DFT results

r2SCAN-D4/SMD//B3LYP-D4 run on Si–O bond cleavage in SiF3-OZr(OH)3 (zirconium silicate cluster model) by HF with H3O⁺ in aqueous solution, extra explicit H2O: 3, etchant: 1 mol/L, preassociated, mechanism: associative (remark: this method missed its lab check; includes the metal's uptake of water; the metal may hold too few waters; forms with a further bridge, which can be much lower, were left out) finished: Gibbs energy ΔG at 25 °C of the third intermediate (an adduct) referenced to infinitely separated reactants = -64.4 kJ mol⁻¹, TS4 free energy referenced to the infinitely separated reactants (Si–O bond rupture and H transfer, 25 °C) = -34.9 kJ mol⁻¹, ΔG of the product complex vs. separated reactants (25 °C) = -58.9 kJ mol⁻¹